crystal & symmetry & functional & result \\
\hline
scandium monoselenide (ScSe) & No. 194 & r²SCAN & r2SCAN logarithmically averaged phonon energy ħω_log 15.7 meV; clean-limit London penetration depth (r2SCAN) 67 nm; ξ$_{clean}$ (r²SCAN) 135 nm; superconducting gap variation over the Fermi surface (r2SCAN) 59 %; r2SCAN product λ⟨ω²⟩ of EPC constant and mean square phonon frequency 193 meV² \\
TmTa$_3$B$_8$ & No. 191 & r²SCAN & r2SCAN logarithmically averaged phonon energy ħω_log 32.6 meV; clean-limit London penetration depth (r2SCAN) 41 nm; ξ$_{clean}$ (r²SCAN) 838 nm; r2SCAN product λ⟨ω²⟩ of EPC constant and mean square phonon frequency 1097 meV² \\
BaAl$_2$Ge$_2$ & No. 139 & r²SCAN & r2SCAN logarithmically averaged phonon energy ħω_log 12.7 meV; r2SCAN product λ⟨ω²⟩ of EPC constant and mean square phonon frequency 123 meV² \\
Y$_2$NbRu$_2$ & No. 15 & r²SCAN & r2SCAN logarithmically averaged phonon energy ħω_log 13.2 meV; clean-limit London penetration depth (r2SCAN) 97 nm; clean-limit coherence length 88 nm; superconducting gap variation over the Fermi surface (r2SCAN) 34 %; r2SCAN product λ⟨ω²⟩ of EPC constant and mean square phonon frequency 139 meV² \\
HfTa$_3$Ir$_4$Sn$_4$ & No. 215 & r²SCAN & r2SCAN logarithmically averaged phonon energy ħω_log 14.8 meV; clean-limit London penetration depth (r2SCAN) 110 nm; ξ$_{clean}$ (r²SCAN) 431 nm; electron–phonon coupling constant times mean square phonon energy 133 meV² \\
Mg$_3$B$_4$O & No. 166 & r²SCAN & r2SCAN logarithmically averaged phonon energy ħω_log 59.1 meV; clean-limit London penetration depth (r2SCAN) 54 nm; ξ$_{clean}$ (r²SCAN) 38 nm; superconducting gap variation over the Fermi surface (r2SCAN) 162 %; r2SCAN product λ⟨ω²⟩ of EPC constant and mean square phonon frequency 2835 meV² \\
Hf$_6$NbN$_8$ & No. 225 & r²SCAN & r2SCAN logarithmically averaged phonon energy ħω_log 20.6 meV; clean-limit London penetration depth (r2SCAN) 55 nm; ξ$_{clean}$ (r²SCAN) 33 nm; superconducting gap variation over the Fermi surface (r2SCAN) 26 %; r2SCAN product λ⟨ω²⟩ of EPC constant and mean square phonon frequency 1203 meV² \\
InSnBi & No. 109 & r²SCAN & r2SCAN logarithmically averaged phonon energy ħω_log 6.1 meV; clean-limit London penetration depth (r2SCAN) 45 nm; ξ$_{clean}$ (r²SCAN) 132 nm; superconducting gap variation over the Fermi surface (r2SCAN) 38 %; r2SCAN product λ⟨ω²⟩ of EPC constant and mean square phonon frequency 65 meV² \\